First-principles data

Calculations on a film, in (101) orientation, of Hf<sub>2</sub>Si (roughly 10 Å in thickness, outermost Si sites occupied by Ge) with LDA yield a work function of 3.8 eV.